1. Ru (P6$_{3}$/mmc), vacancy-trapped carbon, C next to 5 Ru: r²SCAN lowest of the three local vibrational mode energies of C (host atoms fixed) 40 meV, C vibrational energy ħω (middle of three modes, frozen host lattice) 77 meV, highest C vibrational frequency ħω in the rigid-lattice approximation 82 meV
2. Ni$_{3}$Si (Pm-3m), C$_\text{i}$ migration, at the highest saddle for diffusion in three dimensions, C next to 4 Ni: r²SCAN lower local-mode energy ħω_⊥ of carbon transverse to the path (frozen host) 45 meV, higher vibrational energy ħω of C perpendicular to the migration path (host atoms fixed) 120 meV
3. ZrN (Fm-3m), C migration by the interstitial mechanism, at rest C takes a site of N and pushes that atom out, at the highest saddle for diffusion in three dimensions, C next to 4 N and 4 Zr: r²SCAN lower local-mode energy ħω_⊥ of carbon transverse to the path (frozen host) 90 meV, higher vibrational energy ħω of C perpendicular to the migration path (host atoms fixed) 90 meV
4. RuAl (Pm-3m), C trapped at a vacancy of Al, C next to 4 Ru and 1 Al: r²SCAN lowest of the three local vibrational mode energies of C (host atoms fixed) 59 meV, C vibrational energy ħω (middle of three modes, frozen host lattice) 66 meV, highest C vibrational frequency ħω in the rigid-lattice approximation 66 meV